DFT results

When a surface Ru atom (bonded to 3 H and 9 Ru, and to Al of the adsorbate; 0.1 Å above the adsorbate-free surface's top heavy atom) beside intact adsorbed AlMeCl2 on H-covered Ru(0001) (θ = 1 ML, fcc sites) (coverage = 0.99/nm2) is calculated with RPBE ΔSCF on r²SCAN+rVV10 geometries (remark: its lab check passed, but had no case like this), the Ru 3d5/2 binding energy (referenced to the Fermi level, calibrated to one measured line) is 279.77 eV and the ΔBE(Ru 3d5/2) vs. the substrate peak is -0.22 eV.